Calculations on AcLuS3 (space group Pnma, orthorhombic) with DFT (r2SCAN) yield an energy above competing phases of 32 meV/atom. With hybrid DFT (HSE06), we obtain for Sr2AtBrF2 (space group P4mm) a theoretical least direct gap of 4.67 eV. Calculations on ZrCl4 (space group Imma) with r2SCAN+D4 (remark: without LO-TO splitting) yield a highest zone-center phonon frequency of 372 cm-1. Calculations on O3P2S2 (space group Pnn2, orthorhombic) with r2SCAN+rVV10 yield a density of 2.24 g/cm³, an energy above competing phases of 8 meV/atom and a cohesive energy of 4.49 eV/atom. With r2SCAN+U, we obtain for MnFeO3 (space group P-1) a net magnetic moment of 0.20 μB/atom. Calculations on strontium gallate (space group I-4, tetragonal) with a calculation of effective masses (r2SCAN on HSE06's structure, without spin-orbit coupling) yield a mean hole mass of 2.70 mₑ, a density-of-states mass of the electrons of 0.39 mₑ, an electron mass in the lightest direction of 0.38 mₑ, an electron mass in the heaviest direction of 0.41 mₑ, an electrons' distance to the next band at their edge of 3.67 eV and a density-of-states mass of the holes of 3.23 mₑ. With DFT (r2SCAN), we obtain for zinc metagermanate ilmenite (gap: HSE06, wavelength: 589, thickness: 500) a theoretical Kane energy of the transition across the least direct gap of 0.00 eV. With DFT (r2SCAN), we obtain for AgScTe4 (space group P21/c, monoclinic) a net magnetic moment of 0.00 μB/atom.